First-principles data

1. Mg(0001) grown on 4H SiC(0001)A: r²SCAN+rVV10 minimum interfacial distance 2.00 Å
2. Fm-3m Au(111) on P63/mmc BN(0001): r²SCAN+rVV10 (remark: this method failed a lab check: work of separation) interface separation energy 0.513 J/m^2
3. Ir(100) grown on BaWO4(112), fit 4: r²SCAN+rVV10 minimum interfacial distance 2.04 Å, interface dipole 1.29 eV
4. Cu(001)–WO3(−101) interface: r²SCAN+rVV10 interfacial spacing d 1.48 Å